Computed values

intermetallic NbCo [Pnma], (001) facet, 10.0 Å film by r²SCAN => surface energy 2.50 J/m2
calcium hafnium platinum oxide (Ca$_{4}$HfPtO$_{8}$) [P2/m] by HSE06 => calculated band gap 3.03 eV
Sc$_{4}$SiSe$_{3}$ [I4/mmm], neutral Si vacancy, 32-atom cell by r²SCAN => density of states within about 0.4 eV of the Fermi level 0.488 states/eV per atom
intermetallic Zr$_{2}$V$_{3}$Cr [R$\bar{3}$m], substitutional Hf impurity at the Zr site, 1 in 8 by vdW-DF2 => density of states within about 0.4 eV of the Fermi level 1.380 states/eV per atom
Ga4Se3S [C2/m], neutral Se-on-S antisite, 32-atom cell by r2SCAN0 => calculated widest gap near the Fermi level 2.865 eV, calculated gap between filled and empty levels 2.865 eV
intermetallic Ca$_{4}$AuZn [P4/mmm] by mTASK => density of states within about 0.2 eV of the Fermi level 0.589 states/eV per atom
V$_{2}$Pt$_{2}$SSe$_{7}$ [Pm], substitutional I impurity at the Se site (site 2 of 7), 1 in 14 by r2SCAN+D3(BJ) => lattice constant a 5.990 Å, lattice constant b 3.594 Å, lattice constant c 12.12 Å, mean distance from the doped site to its 3 nearest neighbours 2.831 Å, change in volume per atom 3.663 %
MoTlOCl$_{4}$ [C2], two-dimensional (2D) nanosheet, 1 layer by MS-PBEl => electron affinity 5.30 eV